Computed values

Q: What does r²SCAN give for TiZn5Sb in P4/mmm?
A: The density of states within about 0.2 eV of the Fermi energy is 0.517 states/eV per atom.